Calculated properties

Within rev-vdW-DF2, the elementary step Si2H6* → SiH3SiH2* + H* on the Cl-precovered (6.3 per nm²) Si-terminated PtSi(011) surface, axes b < a < c (surface cell area 1.58 nm²) (remark: this method missed its lab check on clean surfaces' barriers) is found to have a forward activation barrier from the adsorbed reactant of 0.49 eV and an energy of the activated complex relative to the reactant in the gas phase of 0.22 eV.
Within a mean-field microkinetic model on rev-vdW-DF2 (worse than guessing on published processes), thermal ALD of RuAl on Al/Ru-terminated RuAl(110) from RuO4, then AlH(CH3)2 (doses: 10 Pa for 2 s then 100 Pa for 10 s, with 5 s purges) (remark: this model missed its lab check; saturation is unsure, as dense layers rebuild the surface; self-limited growth, off the film's composition, with solid C favoured; the amount may depend on the film's assumed reach) is found to have a net Al loading per cycle at T = 400 °C of 23 atoms/nm² and a net Ru loading per cycle at T = 400 °C of 8.2 atoms/nm².
Within rev-vdW-DF2, H_Se point defect in suspended monolayer 1T-PtSe2 (remark: such values missed their lab check) is found to have a trap depth Ec − Et (0/-1) of 0.16 eV.
A Mo atom occupying a Ge lattice site (Mo_Ge) in tetragonal germanium dioxide (μ_tot(q = +1) = 1 μB, μ_tot(q = 0) = 2 μB) was studied in DD-r2SCAN, where its trap level Et − Ev (+1/0) equals 2.84 eV and its trap depth Ec − Et (+1/0) equals 2.16 eV.
A C atom (in C3H7O; bonded to 3 H and C; one of 2 alike) of the adsorbed product of the step Ti(OiPr)4 → Ti(OiPr)3* + OiPr* on clean (-111) face of HfO2 in the monoclinic phase (coverage = 0.76/nm2) was studied in PBEsol ΔSCF on r2SCAN+rVV10 geometries (remark: not checked against measurements; the product may have lower forms), where its core-level C 1s binding-energy shift (relative to C bonded to 3 H and C in gaseous Ti(OiPr)4) equals -0.58 eV.
Within HSE06, an As atom occupying a Si lattice site next to a Si-site vacancy (As_Si–V_Si) in 4H-silicon carbide (charge-state-specific ground-state geometry) (remark: the spin is unsure; not checked against measurements) is found to have a lowest principal value of the elastic dipole tensor for q = -1, EF = E_VBM (positive = expansive) of 4.4 eV, an intermediate principal value of the force dipole tensor (elastic dipole, positive for dilation of the crystal) in the -1 charge state, EF at the valence band top of 5.8 eV and a largest principal value of the elastic dipole tensor in charge state -1 with the Fermi level at the VBM (positive for lattice expansion) of 11.2 eV.
Ga on Mg's site next to a vacancy of Mg in MgO (Fm-3m) (charge +1, spin 1, about C2v symmetry, nucleus: O with 5 Mg at 2.02 to 2.06 Å, 3.06 Å from the atom with the most spin, mean of 2 alike) was studied in DD-PBE0 on HSE06 geometries, where its isotropic hyperfine interaction with the oxygen-17 nucleus equals -3.32 MHz, its anisotropic part b of the ¹⁷O hyperfine interaction (A∥ = a_iso + 2b) equals -2.01 MHz, its electric quadrupole interaction constant eQV_zz/h of O-17 equals -0.67 MHz and its Voronoi spin population of the atom equals 0.040 electrons.
Within r2SCAN ΔSCF, an In atom (neighbours O at 2.15, 2.18, 2.18 and 2.25 Å; H at 1.68 Å; nearest metal Ga at 2.84 Å; 1.68 Å from the defect) at an O vacancy holding one H (charge -1; as H on metal; the missing O was bonded to 1 In and 2 Ga; nearest metals Ga at 1.4 Å, Ga at 1.6 Å, In at 2.4 Å, Ga at 2.8 Å and Ga at 3.4 Å) in a-InGaO (In:Ga = 1:5) (remark: not checked against measurements; a learned potential made the glass; metals trap two of the electrons, and in HSE06 such forms are almost never as stable as charge +1; without the cell's charged background, about 0.2 eV higher per unit of positive charge) is found to have an In 3d core-level shift (CLS) from the mean In binding energy in the pristine film of -0.26 eV.
Within r2SCAN, a Ga atom (bonded to 5 O; 3.78 Å from the defect) at an O vacancy (charge +2; the missing O was bonded to 3 Ga; nearest metals Ga at 1.7 Å, Ga at 2.1 Å, Ga at 2.8 Å, Ga at 3.1 Å and Ga at 3.6 Å) in amorphous Ga2O3 (remark: not checked against measurements; a learned potential made the glass; includes a lasting rearrangement of the glass; without the cell's charged background, about 0.2 eV higher per unit of positive charge; with the core hole its sign may differ) is found to have a ΔEB(Ga 1s, initial state) with respect to the pristine-film Ga average of -0.14 eV and an initial-state Ga 1s core-level shift (CLS) from the same atom's binding energy in the pristine structure of 0.18 eV.
A B atom occupying a Si lattice site next to a C atom occupying a N lattice site (B_Si–C_N) in sinoite (disilicon dinitride oxide) (charge -1, spin 1/2, about C1 symmetry, nucleus: B with 1 O at 1.49 Å, 2 N at 1.60 Å and 1 C at 1.63 Å, part of the defect, 1.63 Å from the atom with the most spin) was studied in HSE06 (remark: in a test radical the isotropic part was over 25% off the all-electron value), where its ¹¹B isotropic HFCC equals -23.0 MHz and its b(¹¹B) (A∥ = a + 2b) equals 1.51 MHz.
the reaction Si2Cl6* → 2 SiCl3* on Co/Si-terminated CoSi(100) precovered with 0.6 iPr-dad per nm² (1.56 nm² cell, iPr-dad: 1,4-diisopropyl-1,4-diazabutadiene) was studied in RPBE//rev-vdW-DF2 (remark: an adsorbed state may be short-lived; the saddle is mainly another motion than the bond's breaking; further bonds break past the saddle; the reactant is unbound in this method, so this means little), where its forward activation barrier from the adsorbed reactant equals 0.36 eV.
Within ωB97M-V/SMD//B3LYP-D4, Ge-H bond cleavage in GeH(SiH3)(OH)-H (SiGe cluster model) by aqueous OH⁻ (3 additional explicit water molecules, 1 M etchant, associative mechanism) (remark: this method missed its lab check; the change with temperature is unreliable; rough, as its top isn't a saddle; ωB97M-V's barriers for Ge and SiGe are far above those from measured etch rates) is found to have a log10 of the Eyring rate constant per bond (s⁻¹) at 80 °C and 1 M etchant of -2.8.